Within DFT (r2SCAN), triclinic La2S6O21 in P-1, No. 2 is found to have a bulk modulus B_0 of 38 GPa.